At the harmonic transition-state theory on RPBE//rev-vdW-DF2 level, the reaction Mo((CH3)3CNH)N* + H* → MoN* + (CH3)3CNH2* on Mo/N-terminated β-Mo2N(001) (remark: the saddle is only one stage's, and another may be higher; DFT didn't follow the whole path) shows a log10 of the forward rate constant in s⁻¹ (200 °C, per site at unit coverages) of -7.2, a log10 of the forward rate constant in s⁻¹ (300 °C, per site at unit coverages) of -3.7, a log10 of the forward rate constant in s⁻¹ (400 °C, per site at unit coverages) of -1.2 and a log10 of the backward rate constant in s⁻¹ (300 °C, per site at unit coverages) of 4.7.
At the r2SCAN on r2SCAN+rVV10 geometries level, a surface O atom (bonded to Si, and to Si of the adsorbate; 0.1 Å above the adsorbate-free surface's top heavy atom) beside the adsorbed product of the step O-SiH2I* + H2O → O-SiH2(OH)* + HI (earlier: SiH2I2 binds at O-H and loses I as HI) on α-cristobalite SiO2(101) surface with 4.9 single silanol groups per nm² (surface concentration Γ = 0.61 nm⁻²) (remark: the product may have lower forms) shows a Bader charge of O (ground state) of -1.63 e and a Bader charge of O (with the core hole, counting its charge) of -0.91 e.
According to transition-state theory on r2SCAN+rVV10, the reaction N-H* + GeCl4 → N-GeCl3* + HCl on amorphous Si3N4 with 4.3 NH2 and 4.3 NH per nm² (1.16 nm² cell, gas at 10 Pa) (remark: this method missed its lab check on sticking probabilities; includes a surface proton's move; its edge-sharing tetrahedra may be unusually reactive; one patch of a glass that a learned potential made; the adsorbed by-product has given its proton to another atom; the slab has a lower form) has a log10 of the net rate per site in s⁻¹, ignoring competing reactions (150 °C) of 2.7, a log10 of the net rate per site in s⁻¹, ignoring competing reactions (250 °C) of 2.0, a log10 of the net rate per site in s⁻¹, ignoring competing reactions (350 °C) of 1.5 and a log10 of the net rate per site in s⁻¹, ignoring competing reactions (450 °C) of 1.2.
According to CCSD(T)//ωB97X-D3(BJ), the gas-phase dissociative ionization e⁻ + Nb(O)H3 → NbH3 + O⁺ + 2 e⁻ (remark: not checked against measurements; a large triples correction; a structure keeps a stray imaginary mode) has a thermochemical threshold energy at 0 K of 21.68 eV.
According to CCSD(T)//ωB97X-D3(BJ), the gas-phase dissociation TaH2Cl → TaHCl + H (remark: not checked against measurements; a ground state's spin is unsure) has a bond dissociation energy at 0 K of 3.22 eV.
According to HSE06-D3//r2SCAN+rVV10, AlMe3 adsorbed on bare hexagonal La2O3(0001) (undissociated, 0.83 molecules/nm²) (remark: not checked against measurements; counts from the monomer, though the vapour can be largely dimers) has an adsorption energy (negative if bound) of -2.81 eV.
According to r2SCAN+rVV10, atomic O adsorbed on GaAs(100)-(2×2), ending in As dimers with one H each (at an adsorbate coverage of 0.78 per square nanometre) (remark: at best metastable, as a reacted form is lower in r2SCAN+rVV10; a bond of the surface opens) has a net Bader charge on the adsorbate of -1.24 e, a vacuum level shift on adsorption of 0.02 eV and a magnitude of the adsorbate's Hirshfeld spin moment of 0.00 μB.
According to r²SCAN, Cu interstitial in a-TaB2 (largest-void insertion with ionic relaxation, mean of the per-site values) (remark: not checked against measurements; a learned potential made the glass) has a solution energy (against bulk Cu) of 0.63 eV.
At the optB88-vdW//r2SCAN+rVV10 level, HfI4 adsorbed on a full inhibitor layer of ethanol (bound by EtOH + OH* → C2H5O* + H2O; 5.9 per nm²), less one molecule per cell, on amorphous HfO2 with 6.7 OH/nm² (slab cell with a surface area of 1.19 nm²) (remark: not checked against measurements; one patch of a glass that a learned potential made) shows a molecular adsorption energy (negative if bound) of -0.99 eV.
According to harmonic transition-state theory on optB88-vdW//rev-vdW-DF2, CH3O(ads) → CH3(ads) + O(ads) on Si-terminated IrSi(011) (axes b < a < c) (remark: the same calculation in rev-vdW-DF2 missed its lab check on barriers) has a log10 of the forward rate constant in s⁻¹ (200 °C) of -11.2, a log10 of the forward rate constant in s⁻¹ (300 °C) of -7.1, a log10 of the forward rate constant in s⁻¹ (400 °C) of -4.3 and a log10 of the backward rate constant in s⁻¹ (300 °C, per site at unit coverages) of -6.2.
At the r²SCAN level, an O atom (bonded to 2 In and 2 Ga; 2.80 Å from the defect) at an O vacancy holding two H (charge 0; as two H on metals; the missing O was bonded to 2 In and 1 Zn; nearest metals In at 2.0 Å, Zn at 2.1 Å, In at 2.1 Å, Zn at 3.6 Å and Zn at 3.6 Å) in low-density amorphous InGaZnO4 (5.53 g/cm³) (remark: such values missed their lab check; a learned potential made the glass) shows a quadrupole coupling C_Q of ¹⁷O of -2.08 MHz and a field-gradient asymmetry η of 0.75.
At the B2GP-PLYP-D3(BJ)//ωB97X-D3(BJ) level, the gas-phase dissociative electron attachment e⁻ + CH2CHO → CH2=C=O + H⁻ (parent molecule: vinoxy radical) (remark: not checked against measurements) shows a thermochemical threshold energy at 0 K of 0.91 eV.
According to r2SCAN+rVV10, zinc blende Al0.67Sc0.33N with Gd on 16.7% of the cation sites (stress-free, one quasi-random Al24Sc16Gd8N48 cell) (remark: not checked against measurements) has an energy relative to the wurtzite phase of 146.5 meV per formula unit.
At the r2SCAN+rVV10 level, the reaction OH(surface) + 1/2 Br2(g) → Br(surface) + 1/2 O2(g) + 1/2 H2(g) on Br-substituted hydroxylated β-Ga2O3(010) (11.6 OH/nm² replaced, out of 5.8 terminal and 5.8 bridging OH/nm²) (A = 1.37 nm² per surface cell) (remark: not checked against measurements; a rebuilt layer, which a real surface needn't reach) shows a mean reaction energy (from zero up to this coverage) of 1.91 eV.
At the HISS level, interstitial H in amorphous Ga-Zn oxide (Ga:Zn = 1:2) (mean over samples) (remark: a learned potential made the glass; the activation energy is too high, to judge by measurements) shows a long-range migration barrier from the deepest site (charge +1) of 1.59 eV.
According to r2SCAN+rVV10, interstitial Cl in In3AlAs4 (space group P-43m) (an ordered alloy) has a Bader charge of the Cl atom (defect charge +1) of -0.72 e and a Bader charge of the Cl atom (defect charge -1) of -0.86 e.
According to scalar-relativistic CCSD(T), the isolated neutral Ba–Ta diatomic system (pair energy minus the sum of the isolated-atom energies, lowest state found) (remark: not checked against measurements; lacks spin-orbit coupling, which matters here) has an interaction energy (1.2 Å apart) of 136.9 eV, an interaction energy (1.3 Å apart) of 91.83 eV, an interaction energy (1.4 Å apart) of 61.11 eV, an interaction energy (1.5 Å apart) of 40.83 eV, an interaction energy (1.6 Å apart) of 26.96 eV and an interaction energy (1.8 Å apart) of 11.30 eV.
At the ωB97X-D3(BJ) level, gaseous ZrCl3(StBu)⁻ (doublet, anion of: (tert-butanethiolato)trichlorozirconium) shows a zero-point energy of 3.461 eV.
According to ωB97X-D3(BJ), the transition state of the gas-phase insertion TiF4 + SiCl2 → Ti(SiCl2F)F3 (singlet path) has a Ti-F distance (breaking bond) of 1.88 Å, a Ti-F Mayer bond order (breaking bond) of 0.59, a Ti-Si distance (forming bond) of 2.69 Å, a Ti-Si Mayer bond order (forming bond) of 0.50, a Si-F distance (forming bond) of 2.16 Å and a Si-F Mayer bond order (forming bond) of 0.32.
According to CCSD(T)//ωB97X-D3(BJ), the gas-phase dissociative ionization e⁻ + MoMeCl3 → MoMeCl2 + Cl⁺ + 2 e⁻ (remark: not checked against measurements) has a thermochemical threshold energy at 0 K of 16.62 eV.
According to HSE06 on r2SCAN geometries, a Ga atom (neighbours O at 1.93, 1.94, 1.97 and 2.03 Å; H at 1.58 Å; nearest metal Ga at 2.73 Å; 1.58 Å from the defect) at an O vacancy holding two H (charge 0; as two H on metals; the missing O was bonded to 3 Ga; nearest metals Ga at 2.0 Å, Ga at 2.0 Å, Ga at 2.5 Å, Ga at 3.2 Å and Ga at 3.6 Å) in a-InGaO (In:Ga = 1:5) (remark: such values missed their lab check; a learned potential made the glass; the sign means little, as η is near 1) has a quadrupole coupling C_Q of ⁷¹Ga of -29.7 MHz and a field-gradient asymmetry η of 0.95.
At the transition-state theory on optB88-vdW//r2SCAN+rVV10 level, the reaction [C4H9S]* + Hf(MeCp)2Me(OMe) → Me* + [C4H9S]Hf(MeCp)2(OMe) (Hf(MeCp)2Me(OMe) = methoxo(methyl)bis(methylcyclopentadienyl)hafnium) at a full inhibitor layer of butanethiol (bound by BuSH → C4H9S* + ½ H2; 6.1 per nm²), less one molecule per cell, on bare Cu(111) surface (supercell area 1.48 nm², p_gas = 10 Pa) (remark: not checked against measurements; from a constrained structure, not a true saddle; with estimated vibrations) shows a log10 of the rate constant of the reaction from the adsorbed state in s⁻¹ (250 °C) of -29.3.
According to r2SCAN+rVV10, the reaction Si-O + H2O → Si-OH + H-O of one molecule with one Si-O bond in porous organosilicate glass (SiCOH) with two methyl groups to three Si (modelled as Si27C18O45H54) (at one 1.63 Å bond picked as typical, with the attacked Si bonded to 3 O and 1 C, and the leaving O to 2 Si at an angle of 134° to the bond, before the molecule comes) (remark: the glass is a bond-switching model) has a Bader charge of the attacked Si of 3.15 e and a Bader charge of the leaving O of -1.64 e.
At the transition-state theory with Eckart tunneling on PW6B95-D3(BJ)//ωB97X-D3(BJ) level, the addition reaction MoO2Br2 + SiH4 → MoO(SiH3)(OH)Br2 in the gas phase (remark: not checked against measurements; may be far slower at low pressure) shows a log10 of the rate constant in cm³ molecule⁻¹ s⁻¹ (100 °C, high-pressure limit) of -36.3, a log10 of the rate constant in cm³ molecule⁻¹ s⁻¹ (200 °C, high-pressure limit) of -31.6, a log10 of the rate constant in cm³ molecule⁻¹ s⁻¹ (300 °C, high-pressure limit) of -28.4 and a log10 of the rate constant in cm³ molecule⁻¹ s⁻¹ (400 °C, high-pressure limit) of -26.0.